{"compound": "LaRhAsF", "space_group": "P4/nmm", "method": "PET-MAD-S 1.6 (machine-learned potential)", "G_Hill [GPa]": 42.46, "Young's modulus (Voigt–Reuss–Hill average) [GPa]": 111.8, "elastic stiffness c11 [GPa]": 167.8, "elastic stiffness c12 [GPa]": 60.24, "elastic stiffness c13 [GPa]": 87.49, "elastic stiffness c33 [GPa]": 114.0}
{"compound": "rhombohedral ScInAl2N4", "space_group": "R3m, #160", "method": "r2SCAN", "a [Å]": 3.061, "lattice parameter c [Å]": 30.06, "crystallographic density D_x [g/cm^3]": 5.510, "mean nearest-neighbour (NN) spacing [Å]": 2.138, "shortest Sc nearest-neighbour distance [Å]": 2.193, "longest Sc bond length in the first coordination shell [Å]": 2.210}
{"compound": "hexagonal AgTi5", "space_group": "P-6m2, #187", "method": "PET-MAD-S 1.6 (machine-learned potential)", "softest optical mode frequency at q = 0 (negative if unstable) [cm-1]": 42.10}
{"compound": "trigonal GaAl2As3", "space_group": "P31m, #157", "method": "TPSS", "hole eff. mass (directional harmonic avg.) [m_0]": 0.240}
{"compound": "MnPb", "space_group": "P213", "method": "HSE06", "softest optical mode frequency at q = 0 (negative if unstable) [cm-1]": 23.33}
{"compound": "rhombohedral VTi2Se6", "space_group": "R-3, #148", "method": "HSE06+D3(BJ)", "calculated band gap [eV]": 0.00}
{"compound": "monoclinic HfVSe4", "space_group": "P2/m, #10", "method": "rVV10", "mean atomic volume [Å³ per atom]": 23.3}
{"compound": "trigonal Ga3AlN3P", "space_group": "P3m1, #156", "method": "PBEsol", "density of states within about 0.2 eV of the Fermi energy [states/eV per atom]": 0.059, "G_Hill [GPa]": 69.47, "Young's modulus (Voigt–Reuss–Hill average) [GPa]": 179.3, "elastic stiffness c11 [GPa]": 230.3, "elastic stiffness c12 [GPa]": 99.07, "elastic stiffness c13 [GPa]": 81.51}
{"compound": "tetragonal Ta3S2", "space_group": "I4/mmm, #139", "method": "sX-LDA", "calculated band gap [eV]": 0.00}
{"compound": "orthorhombic TaAl2W6Ti3", "space_group": "Imm2, #44", "method": "MACE-MPA-0 (machine-learned potential)", "formation enthalpy [eV atom⁻¹]": -0.08}
{"compound": "cubic LaYInZn", "space_group": "F-43m, #216", "method": "PBEsol+SOC", "remark": "without LO-TO splitting", "top zone-centre optical mode [cm-1]": 136}
{"compound": "rhombohedral AuInTe2", "space_group": "R3m, #160", "method": "r2SCAN-L", "remark": "doubtful: it includes the strain energy of another functional's geometry", "formation enthalpy [eV atom⁻¹]": -0.24}